r²SCAN+rVV10//rev-vdW-DF2 predicts that the (CH3)3CN-elimination step of adsorbed Mo((CH3)3CN)2(N(CH3)2)2 on Mo(321) at an B areal density of 16.2 nm⁻², yielding Mo((CH3)3CN)(N(CH3)2)2* and (CH3)3CN* (1.67 nm² cell) (remark: the same calculation in rev-vdW-DF2 missed its lab check on clean surfaces' barriers; the barrier may be far too high, as the path may not begin at the reactant's lowest pose; the surface itself rearranges; only an estimate, as no saddle converged; the clean surface's value is doubtful) has a coverage-induced shift of the transition-state energy from its clean-surface value, both relative to the gas phase of 1.69 eV. DFT-r2SCAN gives an O atom (bonded to 1 Ga and 2 Zn; 3.41 Å from the defect) at an O vacancy holding one H (charge +1; as H on metal; the missing O was bonded to 1 Ga and 3 Zn; nearest metals Ga at 1.7 Å, Zn at 2.2 Å, Zn at 2.3 Å, Zn at 2.6 Å and Zn at 3.4 Å) in amorphous ternary oxide containing gallium and zinc in a mole ratio of 1 to 2 (remark: not checked against measurements; a learned potential made the glass; without the cell's charged background, about 0.2 eV higher per unit of positive charge; with the core hole its sign may differ) an O 1s binding energy shift without final-state effects, relative to the O average in the defect-free film of 0.22 eV and an initial-state ΔBE(O 1s) vs. the same atom without the defect of 0.30 eV. DFT-r2SCAN gives B grain boundary diffusion along the Σ9 (114)[1-10] symmetric tilt boundary in fcc Rh (remark: this method missed its lab check) a segregation energy from the Rh lattice interior, most stable bulk site as reference (negative = stable segregation) of -0.61 eV. harmonic transition-state theory on RPBE//rev-vdW-DF2 gives the reaction Co(tmeda)Cl2* → Co(CH3N(CH3)CH2CHN(CH3)CH3)Cl2* + H* on Si-terminated CoSi2(111) precovered with 6.1 Co per nm² (1.49 nm² cell, tmeda: tetramethylethylenediamine) (remark: the barrier may be too high, as the path starts above the reactants' lowest state; may be too fast, as any rise to the separated fragments isn't counted) a common logarithm of the reaction probability per molecule striking the surface from the gas at 300 °C of -17.8. binary-encounter-Bethe (BEB) theory on G0W0 levels//ωB97X-D3(BJ) predicts that gaseous Ni(CO)2(OH2) (name: aquadicarbonylnickel) (remark: not checked against measurements) has an electron-impact TICS at 8 eV of 0.139 Å², an electron-impact TICS at 10 eV of 0.768 Å², an electron-impact TICS at 12 eV of 1.36 Å², an electron-impact TICS at 15 eV of 2.16 Å², an electron-impact TICS at 20 eV of 4.45 Å² and an electron-impact TICS at 30 eV of 8.23 Å². DFT-r2SCAN predicts that Mg_i in amorphous La2Si2O7 (charge 0, mean over cells' lowest sites) (remark: a learned potential made the glass) has a Bader charge of Mg of 1.73 e and a M_tot of 0.0 Bohr magnetons. transition-state theory on r²SCAN+rVV10 gives the reaction O-H* + GeCl4 + MeNH2 → O-GeCl3* + MeNH2·HCl (first ligand exchange) on α-cristobalite SiO2(101) surface with 4.9 single silanol groups/nm² (1.63 nm² cell) (remark: this method missed its lab check on barriers; the products lie above the transition state) a lg(k/s⁻¹) for passage over the barrier from the adsorbed state at 100 °C of 7.2, a lg(k/s⁻¹) for passage over the barrier from the adsorbed state at 200 °C of 8.1, a lg(k/s⁻¹) for passage over the barrier from the adsorbed state at 300 °C of 8.7 and a lg(k/s⁻¹) for passage over the barrier from the adsorbed state at 400 °C of 9.0. rev-vdW-DF2 predicts that the reaction Mo(OH)Cl4* + H* → MoCl4* + H2O* on Si-terminated Mo5Si3(110) (remark: this method missed its lab check; the barrier may be far too high, as the path may not begin at the reactant's lowest pose; only an estimate, as no saddle converged; further bonds break past the saddle) has an activation energy relative to the separately adsorbed reactants of 1.83 eV. r²SCAN+rVV10 gives Rh on Zn's site in ZnTe (F-43m) (remark: this charge state isn't settled) a Bader charge of the Rh atom in charge state +1 of 0.03 e. DFT-r2SCAN predicts that Sc on Ti's site in Ti3SiC2 (P63/mmc) (the lowest of the inequivalent sites) has a Bader charge on Sc of 1.59 e, a μ(Sc) of 0 Bohr magnetons, a relaxation volume ΔV_rel of 5.6 Å^3, a shortest Sc-C interatomic distance of 2.21 angstrom and a shortest Sc-Si interatomic distance of 2.74 angstrom. G0W0@ωB97X-D3(BJ)//ωB97X-D3(BJ) predicts that gaseous Al(OAc)3 (name: tris(acetato)aluminium) (remark: not checked against measurements) has a binding energy of occupied level 2 counted down from the HOMO, degenerate levels counted once of 11.8 eV, a binding energy of occupied level 3 counted down from the HOMO, degenerate levels counted once of 12.1 eV, a binding energy of occupied level 4 counted down from the HOMO, degenerate levels counted once of 13.9 eV, a binding energy of occupied level 5 counted down from the HOMO, degenerate levels counted once of 13.9 eV, a binding energy of occupied level 6 counted down from the HOMO, degenerate levels counted once of 14.3 eV and a binding energy of occupied level 7 counted down from the HOMO, degenerate levels counted once of 14.8 eV. HSE06 ΔSCF on r²SCAN+rVV10 geometries gives a surface O atom (bonded to H and La, and to Al of the adsorbate; 0.2 Å above the adsorbate-free surface's top heavy atom) beside the adsorbed product of the step O-H* + O-AlMe2* → (O)2AlMe* + CH4 (earlier: AlMe3 monomer binds at O-H and loses Me as CH4) on hydroxylated hexagonal La2O3(0001), with 10.0 OH per nm² (coverage 0.83 per nm²) (remark: its lab check passed, but had no case like this; one of several forms of this termination; the surface is metastable, as it has a lower form; the product may have lower forms; a little less sure, as it converged slowly) an O 1s core ionization energy (relative to the vacuum level of the surface with no adsorbate, calibrated using one experimental peak) of 535.33 eV. LAK on r²SCAN geometries gives an O atom (neighbours Zn at 1.98 Å (which has 4 O), Zn at 1.98 Å (4 O), Zn at 2.09 Å (4 O), In at 2.10 Å (5 O); 2.54 Å from the defect) at an O vacancy (charge +2; the missing O was bonded to 1 In, 1 Ga and 2 Zn; nearest metals Zn at 2.1 Å, Zn at 2.3 Å, In at 2.4 Å, Ga at 2.4 Å and Zn at 3.3 Å) in a-InGaZnO (In:Ga:Zn = 2:1:3) (remark: such values missed their lab check; a learned potential made the glass) a ¹⁷O quadrupole coupling constant (C_Q) of 3.80 MHz and an asymmetry parameter η of the electric field gradient tensor of 0.61. LAK on r²SCAN geometries gives an O atom (bonded to 4 Zn; 3.41 Å from the defect) at an O vacancy holding one H (charge +1; as H on metal; the missing O was bonded to 2 In and 2 Zn; nearest metals Zn at 2.0 Å, Zn at 2.0 Å, In at 2.2 Å, In at 2.9 Å and Zn at 3.2 Å) in amorphous In-Zn oxide (In:Zn = 1:5) (remark: such values missed their lab check; a learned potential made the glass) a ¹⁷O quadrupole coupling constant (C_Q) of -2.69 MHz. r²SCAN+rVV10 predicts that a slab model of the tetragonal ZrO2 (101) surface (P42/nmc, free-standing, 6 cation layers) (indexed on a 3.6 × 3.6 × 5.2 Å cell, bare, doped with 1 Ce for Zr per 45 Å² cell, dopants in the middle layers) (remark: not checked against measurements; the k-mesh can miss a band edge) has an average ionization potential of the two surfaces of 7.14 eV, a depth of the conduction band minimum below the vacuum level, averaged over both faces of 5.00 eV and a calculated band gap (counting any surface states) of 2.1 eV. harmonic transition-state theory on r²SCAN+rVV10//rev-vdW-DF2 predicts that RuCl2* dissociation to RuCl* + Cl* on the Ru/Si termination of CsCl-type RuSi(110), Si-precovered at 14.4 nm⁻² (0.97 nm² cell) (remark: the same calculation in rev-vdW-DF2 missed its lab check on clean surfaces' barriers; the surface itself rearranges; an adsorbed state may be short-lived; the saddle has no imaginary mode on a rigid slab; a lower path, on which other bonds change too, may exist) has a log₁₀ of the forward rate constant k_f (s⁻¹) at 200 °C of 6.3, a log₁₀ of the forward rate constant k_f (s⁻¹) at 300 °C of 7.4 and a log₁₀ of the forward rate constant k_f (s⁻¹) at 400 °C of 8.1.